When La₂O₃(110) (Ia3̄) deposited on InGaAs₂(100) (P4̄m2) [zincblende (110)], coincidence cell 2 is calculated with r²SCAN+rVV10 with HSE06 band edges, the ΔEv (film relative to the substrate) is -2.79 eV and the ΔEc (film relative to the substrate) is 1.56 eV.
When BaAu₂P₄(011) (Fddd) deposited on WSe₂(0001) (P6₃/mmc) is calculated with r²SCAN+rVV10 with HSE06 band edges, the ΔEv (film relative to the substrate) is 0.444 eV and the ΔEc (film relative to the substrate) is -0.205 eV.